Simulation summary

| Formula | System | Functional | Remark | Transition-state energy (relative to the separated reactants) [eV] | Activation barrier (from the adsorbed state) [eV] |
|---|---|---|---|---|---|
| SiOCH model surface of methylated a-SiO2 (2.8 Si-CH3/nm², 1.4 OH/nm²) | reaction O-[C10H23Si]* + Ru(EtCp)2 → O-Ru(EtCp)* + [C10H23Si]EtCp (Ru(EtCp)2 = bis(ethylcyclopentadienyl)ruthenium) at a full inhibitor layer of (dimethylamino)dimethyl(octyl)silane (bound by SiMe2(nOct)(NMe2) + H* → SiC10H23* + C2H7N; 0.7 per nm²), in-plane cell area 1.45 nm² | HSE06-D3(BJ)//r2SCAN+rVV10 | not checked against measurements; a higher saddle may lie on the way; from a constrained structure, not a true saddle; one patch of a glass that a learned potential made; the slab may have a lower form | 3.06 | 3.79 |